Computed values

Calculations on the nitrogen–calcium complex (NO–CaGa) in beta-gallium sesquioxide (charge +3, spin 1/2, on the O site with 3 Ga at a mean 1.91 Å and the Ga site with 6 O at a mean 2.00 Å, about C1 symmetry, nucleus: Ca with 5 O at 2.13 to 2.33 Å, part of the defect, 3.39 Å from the atom with the most spin) with HSE06 hybrid DFT yield a CQ(⁴³Ca) of -8.44 MHz, a ηQ of 0.37 and an atomic spin population (Voronoi partitioning) of 0.003 electrons. With PBEsol ΔSCF on r²SCAN+rVV10 geometries, we obtain for an N atom (bonded to 2 H and N, and to Hf of the surface; donating an H bond to O; one of 2 alike) of intact adsorbed N2H4 on clean monoclinic HfO2(001) slab (at a coverage of 0.95/nm²) (remark: its lab check passed, but had no case like this; the surface is metastable, as it has a lower form) a N 1s core-level binding energy (CLBE, from the surface's pre-adsorption vacuum level, aligned to one measured peak) of 406.96 eV. Calculations on the reaction O(surface) + 2 HCl(g) → 2 Cl(surface) + H2O(g) on initially bare amorphous Al2O3 surface after substitution of 2 Cl for each of 5.4 O atoms per nm² (A = 1.11 nm² per surface cell) with RPA@PBEsol//r²SCAN+rVV10 (remark: not checked against measurements; a rebuilt layer, which a real surface needn't reach; one patch of a glass that a learned potential made) yield an integral reaction energy at this coverage, averaged from zero coverage of -0.68 eV. Calculations on the etch step (*O)SiF3 + HCl(g) → *OH + SiClF3(g) (HCl breaking the last Si-O back bond; once the site has reacted with 2 HF) on amorphous SiO2 surface with 1.4 free OH/nm² (scission of the 1.59 Å bond at the Si with starting bonds Si-F 1.56, 1.57, 1.58 Å and Si-O 1.59 Å, in-plane cell area 1.45 nm²) with HSE06-D3(BJ)//r²SCAN+rVV10 with a CCSD(T) cluster correction (remark: r2SCAN+rVV10 missed its lab check on barriers; one patch of a glass that a learned potential made; one site of one small amorphous model; the surface is metastable, as it has a lower form) yield an E_act (adsorbed reactants → TS) of 1.52 eV, a transition-state energy relative to the separated reactants of 1.16 eV, a backward barrier from the surface-bound products of 0.98 eV and an overall activation barrier including desorption (largest uphill energy difference from any state to a later one) of 1.52 eV. Calculations on the band of the antisymmetric N-H stretch of NH2 bonded to Hf (one mode per cell) at the reacting site before the step N-Hf(NH2)(NMe2)2* + NH3 → N-Hf(NH2)2(NMe2)* + HNMe2 (earlier: Hf(NMe2)4 binds at N-H and loses NMe2 as HNMe2, then NH3 replaces the grafted group's NMe2 with NH2, releasing HNMe2) on (0001) face of beta-Si3N4 carrying 6.0 NH2 sites and 6.0 NH sites per nm² (A_cell = 1.5 nm²) with rev-vdW-DF2 yield an average length of the stretching bonds of 1.023 Å. With r²SCAN+rVV10, we obtain for wurtzite GaN co-doped with Zn (8.33% of cation sites) and Zr (8.33% of cation sites) ((0001) film, -2% biaxial strain, Ga40Zn4Zr4N48 SQS cell, homogeneous polarization switching via the h-BN-like structure) an average relative displacement of anions and cations on polarization reversal of 1.328 Å and an average dynamical charge per anion along the switching path of -2.91 e. With HSE06 on r²SCAN geometries, we obtain for an O atom (bonded to 1 In and 2 Zn at 1.90 to 2.09 Å) in non-crystalline In-Zn oxide of metal composition In:Zn = 1:2 (sample 4, generated by quenching, no defect introduced) (remark: such values missed their lab check; a learned potential made the glass) a ¹⁷O quadrupolar coupling constant C_Q of 4.76 MHz. With RPBE, we obtain for the vacancy–carbon complex (VW–CS) in 2H-tungsten(IV) sulfide [P63/mmc] (2H polytype, experimental lattice, charge 0, C1 symmetry) a mean separation of the defect's carbon atom from 3 neighbouring sulfur atoms of 1.808 Å.